Calculated properties

Compound  Symmetry  Case  Method  Remark  Result
the reaction Mo(NH2)(OH)* + H* → Mo(NH2)* + H2O* on Mo/N-terminated β-Mo2N(001)  -  -  RPBE//rev-vdW-DF2  the program warned about an electronic state; a much lower path may exist  activation barrier from reactants adsorbed at infinite separation 2.39 eV
HZO  #7  W substitutional on Hf (W_{Hf}), polar orthorhombic phase, Hf and Zr in alternate (001) planes, charge +2, atom: Hf with 7 O at 2.02 to 2.32 Å, 3.8 Å from the defect  r2SCAN ΔSCF  such values missed their lab check, which had only other elements; the frozen core may make Hf's shifts 10 to 20% too large  Hf 4f core-level shift (CLS) referenced to the ideal bulk crystal 0.35 eV; Hf 4f BE shift due to initial-state effects, relative to the perfect lattice 0.35 eV; final-state term of the Hf 4f CLS (referenced to the defect-free bulk) 0.00 eV
gaseous CF3OCF3  -  name: bis(trifluoromethyl) ether  ωB97M-V//ωB97X-D3(BJ)  -  O(2p) character of the attached electron's orbital after anion fragmentation 50 %; F(2p) character of the attached electron's orbital after anion fragmentation 19 %; C(2p) character of the attached electron's orbital after anion fragmentation 16 %; C(2s) character of the attached electron's orbital after anion fragmentation 10 %; fraction of the fragmented anion's excess-electron orbital lying outside the occupied free-atom shells 4 %; root-mean-square radius of the orbital occupied by the excess electron in the dissociated anion 1.7 Å
gaseous HfCl3(NHEt)  -  -  PBE0-D3(BJ)  -  closest Hf-Cl separation between the central atom and its ligands 2.320 Å; longest Hf–Cl coordination distance at the Hf center 2.331 Å; Hf-N internuclear separation (center-ligand) 1.971 Å; q(Hf) of the central atom, IAO 1.28 e; q_Bader(Hf), central atom 2.43 e
gaseous RuO3F2  -  name: difluorotrioxoruthenium  ωB97M-V without VV10//ωB97X-D3(BJ)  not checked against measurements; spin-contaminated  rotationally averaged electronic polarisability in the static limit 7.91 Å^3
MoOBr2 on Mo(111)  -  -  rev-vdW-DF2  this method missed its lab check on binding energies  harmonic Gibbs free energy of adsorption at 10 Pa and 200 °C -5.14 eV; harmonic Gibbs free energy of adsorption at 10 Pa and 300 °C -4.84 eV; harmonic Gibbs free energy of adsorption at 10 Pa and 400 °C -4.54 eV
SiH3N(C(CH3)(NCH3))(CH3) adsorbed on Ni/Si-terminated NiSi(010) (axes b < a < c)  -  -  rev-vdW-DF2  -  ΔZPVE on adsorption 0.02 eV; q_Bader(ads) -0.28 e; work function change upon adsorption at one adsorbate per 1.16 nm² -1.64 eV; highest adsorbate normal-mode frequency (harmonic approximation) 3070 cm⁻¹
isolated neutral Si–W atom pair  -  lowest electronic state found, head-on collision, by centre-of-mass energy  scalar-relativistic ωB97M-V  not checked against measurements  closest-approach distance at 300 eV 0.795 Å; closest-approach distance at 1000 eV 0.562 Å; closest-approach distance at 3000 eV 0.3934 Å
V_N near the interfaces of Si3N4 on polar-terminated Al0.25Ga0.75N  -  1.2 Å into the amorphous Si3N4 from interface 1, the metal face, (0001), of Al0.25Ga0.75N against Si3N4, at a site bonded to 1 Ga + 2 Si  hybrid DFT (HSE06)  one site in one model  total spin magnetization in charge state +1 0.00 μ_B; min. Si-Ga distance across vacancy (charge state +1) 2.87 Å
amorphous InGaZnO4 generated with a cooling rate of 3 K/ps  -  24 Zn atoms, defect-free, quenched sample 5  HSE06 on r2SCAN geometries  such values missed their lab check; a learned potential made the glass  absolute zinc-67 quadrupolar coupling C_Q averaged over all zinc atoms 22.5 MHz; ⁶⁷Zn QCC C_Q (mean magnitude over the 15 atoms with oxygen coordination number 4) 23.7 MHz; ⁶⁷Zn QCC C_Q (mean magnitude over the 9 atoms with oxygen coordination number 5) 20.6 MHz
atomic Cl adsorbed on bare Co(0001)  -  coverage 1.19 per nm²  rev-vdW-DF2  the same calculation in r2SCAN+rVV10 missed its lab check  Ead (negative values indicate attraction to the surface) -3.78 eV; binding energy relative to ½ Cl2 (negative = more stable than ½ Cl2) -2.36 eV
hydrogen-passivated silicon (110) surface  -  reaction H* + H* → H2(g) (recombinative desorption) at two top atoms that surface each other across a trough (Si-H and Ge-H), 1.25 nm² cell  transition-state theory on RPBE//r2SCAN+rVV10  r2SCAN+rVV10 missed its lab check on barriers  log k (base 10, s⁻¹), 400 °C -0.2; log k (base 10, s⁻¹), 600 °C 3.2; log k (base 10, s⁻¹), 800 °C 5.4; log k (base 10, s⁻¹), 1000 °C 6.9
rutile (110) TiO2/ZrO2 SL  -  3 and 1 cation planes in turn, stress-free, space group Pm, the ideal rutile cell's axes a ≤ b  DFT (PBEsol)  not checked against measurements; the rutile cell can't hold a distortion that may lower it; functionals give different space groups  a 4.689 Å; lattice constant b 4.689 Å; c-axis lattice constant 3.037 Å; V/Z 33.37 Å^3; max(abs(α − 90°), abs(β − 90°), abs(γ − 90°)) 1.6 °
O-deficient orthorhombic Pca2_1 HfO2 with uncompensated vacancies on 1.56% of the O sites  -  stress-free, Hf32O63 cell, uniform polarization reversal with the polar and spacer layers swapping roles  DFT (LDA)  not checked against measurements  energy offset of the reversed-polarization state from the starting state, without dopant migration 7.2 meV per formula unit; ½ΔP on switching, c-axis component 57.5 μC/cm2
solid Ir(C12H21Si)(C2H4)2 (C12H21Si has SMILES Cc1c(C)c([Si](C)(C)C)[c-](C)c1C)  -  molecular crystal, space group P-1, 2 formula units per primitive cell, hypothetical packing copied from the Rh analogue  rev-vdW-DF2  this method missed its lab check on differences between like compounds; this functional's sublimation energies depend on the pseudopotentials  sublimation energy excluding zero-point and thermal contributions 115.9 kJ mol⁻¹; ΔH_sub(298 K) estimated as ΔE_static − 2RT 110.9 kJ mol⁻¹; crystal dissociation energy into unrelaxed monomers 120.4 kJ mol⁻¹; molecular relaxation energy (gas-phase minimum minus isolated molecule at its crystal geometry) -4.5 kJ mol⁻¹
gas-phase reaction AlCpCl2 → AlCpCl + Cl  -  -  a collision-limit estimate on r2SCAN-D4//PBE0-D3(BJ) with Lindemann falloff  not checked against measurements  upper-limit log10 k (k in s⁻¹) at 300 °C with 100 Pa of N2 as bath gas -25.6
gas-phase ion-pair formation e⁻ + SeMe(SH) → SeMe⁺ + SH⁻ + e⁻  -  -  r2SCAN-D4//ωB97X-D3(BJ)  not checked against measurements  thermodynamic energy threshold E_thr at 0 K 8.98 eV
protonolysis reaction MoOCl4(g) + HCOOH(g) → MoO(HCOO)Cl3(g) + HCl(g)  -  -  PBE0-D3(BJ)//ωB97X-D3(BJ)  the same calculation in ωB97M-V missed its lab check on activation energies; the saddle lies below the separated products  ΔH‡ (298 K, singlet path, vs. separated reactants) -2.8 kJ mol⁻¹
reaction TiCpCl2* → TiCpCl* + Cl* on Al-terminated Al3Ti(110)  -  -  optB88-vdW//rev-vdW-DF2  this method puts whole depositions too far uphill  reaction energy with each species adsorbed separately 0.24 eV
anatase TiO2 co-doped with 2 Sc substituting for Ti and 2 interstitial Li per 8 formula units  -  lowest arrangement found, stress-free, space group P-1, the ideal anatase cell's axes a ≤ b  PBEsol on r2SCAN+rVV10 geometries  not checked against measurements; functionals give different space groups  site-averaged aa component of the Sc Born effective charge tensor 4.86 e; avg. Sc Born effective charge (BEC, bb component) 3.98 e; average Born effective charge of Sc along the c axis 3.99 e; site-averaged aa component of the Ti Born effective charge tensor 5.94 e; avg. Ti Born effective charge (BEC, bb component) 6.09 e; average Born effective charge of Ti along the c axis 5.31 e
cluster of 5 Ni atoms on graphene  -  lowest form found, unreacted with the surface  rev-vdW-DF2  the same calculation in r2SCAN+rVV10 missed its lab check; the program warned about an electronic state  mean adsorption energy per atom relative to free atoms (positive = exothermic) 2.76 eV
β-gallium oxide  -  Na substitutional on Ga (Na_{Ga}), charge -1, spin 1/2, on the Ga site with 6 O at a mean 2.00 Å, about C1 symmetry, nucleus: Na with 6 O at 2.11 to 2.28 Å, part of the defect, 2.28 Å from the atom with the most spin  hybrid DFT (HSE06)  the isotropic part lacks core polarization  ²³Na isotropic hyperfine coupling constant -3.29 MHz; anisotropic ²³Na hyperfine constant b (A∥ = a + 2b) 2.81 MHz
gaseous Zr(OtBu)3  -  name: tris(tert-butoxo)zirconium  binary-encounter-Bethe (BEB) theory on Hartree-Fock orbitals with an ωB97M-V threshold  not checked against measurements; Hartree-Fock's electronic state may differ from DFT's  total electron ionization cross section at 50 eV 36.8 Å²; total electron ionization cross section at 70 eV 39.7 Å²; total electron ionization cross section at 100 eV 39.2 Å²; total electron ionization cross section at 200 eV 31.6 Å²; total electron ionization cross section at 500 eV 18.8 Å²; total electron ionization cross section at 1000 eV 11.5 Å²
Ni3C  R-3c  r2SCAN structure  HSE06 + Boltzmann transport with a constant mean free path  not checked against measurements  orbital contribution to the transverse MR ratio (3-axis avg., B·λ = 100 T·nm) 1.8 %; orbital contribution to the transverse MR ratio (3-axis avg., B·λ = 1000 T·nm) 44 %; orbital Δρ/ρ (B ∥ I, three-axis average, Bℓ = 100 T nm) 0.86 %; orbital Δρ/ρ (B ∥ I, three-axis average, Bℓ = 1000 T nm) 16 %
bare Cu(111)  -  reaction [C4H9S]* + CoCp2 → C5H5* + [C4H9S]Co(C5H5) (CoCp2 = bis(cyclopentadienyl)cobalt) at a full inhibitor layer of butanethiol (bound by BuSH → C4H9S* + ½ H2; 6.1 per nm²), 1.48 nm² cell  r2SCAN+rVV10  not checked against measurements; an inhibitor lifts off the surface, over an unknown barrier; from a constrained structure, not a true saddle  energy of the transition state with respect to the separated reactants 4.44 eV; activation barrier from the adsorbed state 4.77 eV
perovskite SrTiO3 with 1 W substituting for Ti and 1 Sr vacancy per 8 formula units  -  lowest arrangement found, stress-free, space group R3, pseudocubic axes a ≤ b ≤ c  r2SCAN+rVV10  not checked against measurements  a 3.896 Å; lattice constant b 3.896 Å; c-axis lattice constant 3.896 Å; V/Z 59.14 Å^3; mean bridging-anion bond angle between neighbouring octahedra 171.8 °
Al on W's site in a stack of monoclinic HfO2(010) between W(110) electrodes  -  in the electrode's outer plane at interface 1, at a site bonded to 2 O + 8 W, 9.4×10¹³ per cm²  hybrid DFT (HSE06)  one site in one model; includes another atom's leaving its site; includes a wider rearrangement of the stack; a hybrid's energy for a metal is a doubtful reference; not checked against measurements  formation energy at the electrode's Fermi level (against fcc Al and bcc W) -1.37 eV
CH3CCH2* -> CH3CCH* + H* on γ-TiAl(110) with Al termination  -  -  optB88-vdW//rev-vdW-DF2  the same calculation in rev-vdW-DF2 missed its lab check  forward activation barrier from the adsorbed reactant 0.31 eV
hydroxylated α-Al2O3(0001) with 15.3 bridging OH/nm²  -  reaction O-H* + (O)2AlEt* → (O)3Al* + C2H6 (later ligand exchange; following O-H* + AlEt3 → O-AlEt2* + C2H6 and then O-H* + O-AlEt2* → (O)2AlEt* + C2H6; the grafted Al is bonded to one Al, two O and one OH of the surface), 1.37 nm² cell  rev-vdW-DF2//r2SCAN+rVV10  r2SCAN+rVV10 missed its lab check on barriers  forward reaction barrier, Ea,fwd 1.91 eV
short-circuited Pd/KNbO3/Pd heterostructure (tetragonal P4mm film, all layers (001)-oriented)  -  17 cation planes thick, ending in NbO2, fcc Pd strained to fit the film, abrupt single-domain model  r2SCAN+rVV10  not checked against measurements; sensitive to the k-mesh; carriers spilled into the film in r2SCAN+rVV10, so barriers and fields reflect a pinned band edge, not the interface  mid-film electric displacement 30.2 μC/cm2
the gas-phase abstraction Ir(MeCp)(chd) + NH2 → Ir(cyclo[CH2CHCHCHCHCH])(MeCp) + NH3  -  chd: 1,3-cyclohexadiene  transition-state theory with Eckart tunneling on PBE0-D3(BJ)//ωB97X-D3(BJ)  not checked against measurements  decadic logarithm of the reaction rate constant in cm³ per molecule per second at 100 °C in the high-pressure limit -14.0; decadic logarithm of the reaction rate constant in cm³ per molecule per second at 200 °C in the high-pressure limit -13.9; decadic logarithm of the reaction rate constant in cm³ per molecule per second at 300 °C in the high-pressure limit -13.8; decadic logarithm of the reaction rate constant in cm³ per molecule per second at 400 °C in the high-pressure limit -13.7
ruthenium aluminide  #221  Si substituting for Al at the (112) antiphase boundary, with a shift of 1/2[11-1], after sliding sideways from the ideal structure  PBEsol on r2SCAN geometries  not checked against measurements  E_seg at the site nearest the fault plane, negative for binding 0.212 eV; minimum segregation energy among sites near the fault, negative if attractive 0.187 eV